Crystal  Symmetry  System  Functional  Remark  Result
nickel monoaluminide  Pm-3m  vacancy-mediated migration of cadmium, on Al's site, paired with a vacancy of Al  DFT-r2SCAN  not checked against measurements; in the lowest pair an atom of Ni has filled the Al vacancy and left its own site empty  vacancy–solute binding energy, positive for attraction 0.30 eV
clean Ti(0001)  -  reaction SiH2Cl2 → SiH2Cl* + Cl* (dissociative adsorption), 1.19 nm² cell  RPBE//r2SCAN+rVV10  not checked against measurements; its electronic state is in doubt; other bonds change too; r2SCAN+rVV10's magnetism here may be an artefact  reaction energy from separated reactants to product -4.30 eV
wurtzite aluminum nitride  P63mc  pair made of aluminum-site zinc and aluminum-site gallium, charge +1, spin 1, about Cs symmetry  DFT-HSE06  -  total spin population on the Al atoms 0.00 electrons; total spin population on the Ga atoms 0.00 electrons; total spin population on the N atoms 1.90 electrons; total spin population on the Zn atoms 0.10 electrons
cyclo[CH2CH2CHCHCH]* → CpH* + H* on Rh(100)  -  -  rev-vdW-DF2  not checked against measurements  ΔE_r (each adsorbed species calculated separately) -0.53 eV
Y-doped t-HfO2 (P42/nmc, 6.25% cation substitution, 1.56% of O sites vacant for charge compensation, dopants filling successive cation planes normal to the polar-phase c axis)  -  stress-free, Hf30Y2O63 cell  r2SCAN+rVV10  -  average QTAIM atomic charge of O -1.38 e
amorphous In-Ga-Zn oxide (In:Ga:Zn = 1:3:6)  -  nearest metal to an H on metal at an O vacancy holding one H (charge -1; with two electrons trapped on metals)  HSE06 on r2SCAN geometries  such values missed their lab check; a learned potential made the glass; most sites may ionize in a larger cell; most sites are probably less stable than at charge +1  mean absolute ⁷¹Ga NQCC (C_Q) across 11 sites where that atom is Ga 21.7 MHz; lowest absolute value of e²qQ/h (C_Q) for ⁷¹Ga among 11 such sites occupied by gallium 11.0 MHz; largest absolute ⁷¹Ga NQCC (C_Q) across 11 sites where that atom is Ga 30.0 MHz; site-to-site variation (1σ) in the magnitude of the ⁷¹Ga nuclear quadrupole coupling constant C_Q among 11 gallium sites 6.6 MHz
Si52N56H16 model of Si-rich a-SiN:H with 13% hydrogen content  -  reaction Si-H + NH3 → Si-NH2 + H2 of one molecule with one Si-H bond, at one 1.48 Å bond picked as typical, with the attacked Si bonded to H at 1.48, N at 1.75, N at 1.76 and Si at 2.25 Å, and the leaving H to 1 Si  r2SCAN on r2SCAN+rVV10 geometries  not checked against measurements; the glass is a bond-switching model  initial-state energy (molecule next to the bond) referenced to the free gas and the bare glass -0.11 eV
amorphous indium-zinc oxide (5:1 In:Zn)  -  In atom (bonded to 6 O; 3.86 Å from the defect) at an O vacancy holding two H (charge +2; as one H on metal and a hydroxyl; the missing O was bonded to 3 In; nearest metals In at 2.0 Å, In at 2.3 Å, In at 2.7 Å, Zn at 2.8 Å and In at 3.5 Å)  DFT-r2SCAN  such values missed their lab check, which had only other elements; a learned potential made the glass; the sign means little, as η is near 1  ¹¹⁵In quadrupolar coupling constant C_Q 170 MHz; electric field gradient asymmetry parameter 0.91
YAG (yttrium aluminum garnet)  Ia-3d  yttrium-site gadolinium, with the pure elements as reservoirs  r2SCAN with HSE06 band edges  the guest's 4f shell is frozen; not checked against measurements  defect formation energy E^f for a mid-gap Fermi level 0.29 eV; favoured charge state with the Fermi energy at the middle of the band gap 0.00 e
clean Ru(0001) surface  -  C atom (bonded to H, 2 C and Ru, and to Ru of the surface; one of 2 alike) of intact adsorbed Ru(EtCp)2, coverage 0.99 per nm²  PBEsol ΔSCF on r2SCAN+rVV10 geometries  not checked against measurements; at best metastable, as a reacted form is lower  core-level C 1s binding-energy shift (relative to C bonded to H, 2 C and Ru in gaseous Ru(EtCp)2, a mean over 2 such atoms, after adding the adsorbate-free surface's work function) 0.18 eV
C  Fd-3m  In on C's site, net spin 2 μB at charge +1 and 1 μB at charge 0  DFT-HSE06  from an extrapolated curve; such barriers missed their lab check, and real ones can be far lower  classical thermal barrier for hole capture from the 1D configuration-coordinate model, starting charge state 0 0.48 eV; activation barrier for capture of a hole at charge 0, Marcus model 0.38 eV
a-InGaZnO (In:Ga:Zn = 4:1:1)  -  In atom (bonded to 6 O at 2.08 to 2.54 Å), defect-free, quenched sample 7  DFT-r2SCAN  such values missed their lab check, which had only other elements; a learned potential made the glass  ¹¹⁵In quadrupolar coupling constant C_Q 204 MHz; electric field gradient asymmetry parameter 0.76
cleavage of SiH3Cl* into SiH3* + Cl* on a Mo3Si(110) slab terminated by Si and pre-covered by 3.0 CO per nm²  -  1.35 nm² cell  rev-vdW-DF2  not checked against measurements  ΔE_r (each adsorbed species calculated separately) 0.01 eV
amorphous Ga-Zn oxide (Ga:Zn = 2:1)  -  O atom (bonded to 2 Ga and 1 Zn; 3.51 Å from the defect) at an O vacancy (charge +2; the missing O was bonded to 2 Ga and 1 Zn; nearest metals Zn at 2.2 Å, Ga at 2.7 Å, Ga at 3.3 Å, Ga at 3.5 Å and Zn at 3.5 Å)  LAK on r2SCAN geometries  such values missed their lab check; a learned potential made the glass  C_Q (e²qQ/h) of ¹⁷O 4.44 MHz
Zn substituting for Al near the a-Al2O3/a-InGa3Zn2O8 interface  -  0.2 Å into the amorphous InGa3Zn2O8 from interface 1, at a site bonded to 5 O  DFT-HSE06  one site in one model; a metastable level; involves a charge at which the stack's own anions bond to each other; this method missed its lab check  defect level (+1/0) above E_V of a-InGa3Zn2O8 1.27 eV; trap depth below the conduction band of amorphous InGa3Zn2O8, +1/0 transition 1.59 eV; defect level (+1/0) above E_V of a-Al2O3 1.01 eV; trap depth below the conduction band of amorphous Al2O3, +1/0 transition 4.42 eV
cuprite dicopper oxide  -  pair made of oxygen-site nitrogen and oxygen-site nitrogen, in its lowest form at each charge  DFT-HSE06  the supercell may bias an open shell's anisotropy; not checked against measurements  variation in defect formation energy with Fermi level at the top of the valence band, charge state -1, isotropic volume change of -1.5% -43 meV; variation in defect formation energy with Fermi level at the top of the valence band, charge state -1, isotropic volume change of +1.5% 43 meV; formation energy shift for q = -1 at E_F = E_V under -2% in-plane biaxial strain on (001), energetically preferred orientation -103 meV; formation energy shift for q = -1 at E_F = E_V under +2% in-plane biaxial strain on (001), energetically preferred orientation -139 meV; strain-induced shift in formation energy for the lowest-energy defect orientation, uniaxial stress along [110], -1% strain, q = -1, E_F = E_VBM -31 meV; strain-induced shift in formation energy for the lowest-energy defect orientation, uniaxial stress along [110], +1% strain, q = -1, E_F = E_VBM -24 meV
lone W ad-atom on Ag(110)  -  -  transition-state theory on RPBE with r2SCAN+rVV10's prefactor  the same calculation in r2SCAN+rVV10 missed its lab check on barriers; the adatom is metastable, as it's lower once it enters or rearranges the surface; the prefactor is assumed, and may be tenfold off; only a scale, as the barrier is under 3 kT  rate per path of the adatom exchange mechanism with a surface-layer atom at 25 °C 2.7e+11 s⁻¹; rate per path of the adatom exchange mechanism with a surface-layer atom at 100 °C 4.1e+11 s⁻¹; rate per path of the adatom exchange mechanism with a surface-layer atom at 250 °C 6.9e+11 s⁻¹; rate per path of the adatom exchange mechanism with a surface-layer atom at 400 °C 9.1e+11 s⁻¹
reaction Ta((CH3)3CN)(N(CH3)2)2(NH2)* → Ta((CH3)3CN)(HN(CH3)2)(N(CH3)2)(NH)* on N-terminated ε-TaN(10-11)  -  -  RPBE//rev-vdW-DF2  this method puts whole depositions too far uphill  ΔE_r (each adsorbed species calculated separately) -0.15 eV
monoclinic ZrO2  P21/c  Ge on Zr's site next to N on O's site, in its lowest form at each charge  DFT-HSE06  not checked against measurements  relaxation volume for q = -1, E_F at the VBM 0.5 Å3; Ω_rel for q = -1 with E_F at the conduction-band minimum 1.1 Å3; change in formation energy per unit tensile biaxial strain in the (001) plane for charge state -1 with the Fermi level at the valence band maximum 8 meV/%; slope of defect formation energy vs. tensile strain, uniaxial stress along [100], charge -1, Fermi level at the valence band edge -73 meV/%
MoCl5 adsorbed on Mo(110) precovered with 5.3 CO per nm²  -  1.12 nm² cell  optB88-vdW//rev-vdW-DF2  the same calculation in rev-vdW-DF2 missed its lab check on clean surfaces; an adsorbed state may be short-lived; it may split as it lands  adsorption energy, with more negative values meaning stronger binding -5.77 eV; weakening of adsorption relative to the clean surface (positive if weaker) 0.41 eV
wurtzite GaN  P63mc  Na on Ga's site, charge +1, C3v symmetry, local vibrational mode: the 2nd highest of 3, mostly of atoms other than the defect's Na, in a phonon gap  HSE06 at r2SCAN's lattice  its lab check passed, but had no case like this; the ground state's spin is unsure  harm. freq. 458 cm-1
β-Si3N4(0001) with 6.0 NH2 and 6.0 NH per nm²  -  band of the scissor of CH2 bonded to C and N (mixed with the antisymmetric deformation of CH3 bonded to C; the lower in wavenumber of 2 such; one mode per cell) at the reacting site before the step N-Hf(NH2)(NEtMe)2* + NH3 → N-Hf(NH2)2(NEtMe)* + HNEtMe (earlier: Hf(NEtMe)4 binds at N-H and loses NEtMe as HNEtMe, then NH3 replaces the grafted group's NEtMe with NH2, releasing HNEtMe), 1.5 nm² cell  DFT-PBEsol  not checked against measurements; rough, from few k-points  IR band intensity per simulation cell (sum over both field directions parallel to the surface) 2.1 km/mol
O vacancy with added 2 H near the interface of La-doped HfO2/SiO2 on Si(001)  -  0.2 Å into the amorphous HfO2 from interface 2, the first interface of SiO2 with HfO2  DFT-HSE06  one site in one model  net spin moment of the cell at charge +1 1 Bohr magnetons; largest atomic Hirshfeld spin population, on Hf, charge state +1 0.33 Bohr magnetons
a-InGaZnO (In:Ga:Zn = 2:1:1)  -  O atom (bonded to 3 In and 1 Ga; 2.60 Å from the defect) at an O vacancy holding two H (charge 0; as two H on metals; the missing O was bonded to 1 In, 2 Ga and 1 Zn; nearest metals Ga at 1.7 Å, Zn at 1.8 Å, In at 2.2 Å, Ga at 3.1 Å and In at 3.7 Å)  LAK on r2SCAN geometries  such values missed their lab check; a learned potential made the glass; the sign means little, as η is near 1  C_Q (e²qQ/h) of ¹⁷O 1.59 MHz
α-cristobalite SiO2(101) surface with 4.9 single silanol groups per nm²  -  C atom (in C2H8NOSi; bonded to 3 H and N; one of 2 alike) of the adsorbed product of the step O-SiH(NMe2)2* + H2O → O-SiH(NMe2)(OH)* + HNMe2 (earlier: SiH(NMe2)3 binds at O-H and loses NMe2 as HNMe2), coverage 0.61 per nm²  r2SCAN ΔSCF on r2SCAN+rVV10 geometries  not checked against measurements; the product may have lower forms  C 1s BE shift relative to C coordinated to 3 H and one N in tris(dimethylamino)silane (TDMAS) vapor 0.16 eV
Si(100)-(2×1)-H phase with all dimers doubly occupied as H–Si–Si–H  -  band of the Si-H stretch of SiH bonded to three Si (4 modes per cell) at the reacting site before the step Si-H* + Mo(NtBu)2(NMe2)2 → Si-Mo(NtBu)2(NMe2)* + HNMe2, 1.2 nm² cell  r2SCAN+rVV10  -  mean harmonic wavenumber weighted by IR intensity 2157 cm-1; Morse-estimated fundamental ν_01 2076 cm-1; harmonic wavenumber after deuteration (H → D) 1552 cm-1
titanium disilicide  Fddd  randomly placed Mo atoms on Ti sites, 6.2 per 100 lattice sites, or 19% of the Ti sites  DFT-PBEsol  -  typical Mo–Mo nearest-neighbor distance 4.16 Å; typical d_NN(Mo→Ti) 3.16 Å; typical d_NN(Mo→Si) 2.54 Å; typical Ti–Ti nearest-neighbor distance 3.16 Å; typical d_NN(Ti→Si) 2.53 Å; typical Si–Si nearest-neighbor distance 2.50 Å
N vacancy near the interface of SiO2 deposited on the polar faces of GaN  -  0.7 Å into the GaN from interface 2, the N face, (000-1), of GaN against SiO2, total charge +1, reaction: among the atoms of the N vacancy + H2, a step that breaks Ga-H and Si-H and forms Ga-H and Si-H  DFT-r2SCAN  one path at one site in one model; a more direct path may be much lower; the products have a lower arrangement; only H's modes are counted, with one too many at the saddle; not checked against measurements  ZPE correction to E_a,fwd with ordinary hydrogen (protium) -0.055 eV; ZPE(TS) − ZPE(initial state), D isotope -0.039 eV; ΔE_ZPE,rev (H) -0.023 eV; zero-point energy correction to the reverse barrier for deuterium -0.016 eV; reaction-energy shift from zero-point motion for ¹H -0.033 eV; zero-point vibrational energy (ZPVE) correction to the energy of reaction, deuterium case -0.023 eV
A-type lanthanum(III) oxide  -  lanthanum-site carbon, net spin 1 μB at charge -2 and 2 μB at charge -3, in a metastable form at charge -3  DFT-r2SCAN  it has rearranged away from the named sites; one charge is never the lowest (negative U); the same atoms are lower as another defect; from an extrapolated curve; such barriers missed their lab check, and real ones can be far lower  classical activation energy for electron capture at charge -2, from the CC diagram 0.17 eV; Marcus barrier for electron capture in charge state -2 0.17 eV
amorphous indium-gallium oxide (1:2 In:Ga)  -  In atom (bonded to 5 O; 3.49 Å from the defect) at interstitial H (charge -1; as H on metal; nearest metals Ga at 1.7 Å, In at 2.1 Å, Ga at 2.5 Å, Ga at 3.1 Å and Ga at 3.4 Å)  LAK on r2SCAN geometries  such values missed their lab check, which had only other elements; a learned potential made the glass; usually not the lowest form at this charge  ¹¹⁵In quadrupolar coupling constant C_Q -283 MHz
diamond-cubic germanium  Fd-3m  pair made of a silicon substitutional and a sulfur substitutional, at the measured lattice, charge +1, spin 1/2, about Cs symmetry, nucleus: Ge with 3 Ge at 2.42 Å, with the most spin  r2SCAN on HSE06 geometries  the isotropic part lacks core polarization  isotropic component of the germanium-73 hyperfine tensor -158 MHz; ⁷³Ge anisotropic hf coupling A_aniso (A∥ = A_iso + 2A_aniso) -23.3 MHz
reaction Co(acac)3* → Co(CH3C(O)CHC(CH2)O)(acac)2* + H* on Si-terminated CoSi2(111) precovered with 6.1 Co per nm²  -  1.49 nm² cell, acac: acetylacetonate  rev-vdW-DF2  this method missed its lab check on clean surfaces' barriers; the barrier may be too high, as the path starts above the reactants' lowest state  forward barrier E_a,fwd, referenced to the adsorbed reactant 0.58 eV; transition-state energy relative to the gas-phase reactant -1.73 eV; E_TS(covered) − E_TS(clean), both relative to the gas phase -1.73 eV